{"formula": "BaThCd4", "sg": "P6/mmm", "xc": "r2SCAN meta-GGA", "electron-phonon resistivity at 300 K [μΩ cm]": 58.2}
{"formula": "intermetallic Tb3CuGa3", "sg": "C2/m", "xc": "r2SCAN meta-GGA", "electron-phonon resistivity at 300 K [μΩ cm]": 87.0}
{"formula": "magnesium hafnium nitride (MgHf4N5)", "sg": "C2/m", "xc": "r2SCAN meta-GGA", "electron-phonon resistivity at 300 K [μΩ cm]": 25.1}